rock-salt CrN / DFT-PBE (remark: not the ground state; doubtful) / energy of formation -0.6 eV/atom; vs expt.: formation enthalpy -0.622 eV/atom
6H-SiC [P63mc], started as P63mc (form 2) / GFN1-xTB (tight binding) / energy relative to the P3m1 structure -495.8 meV/atom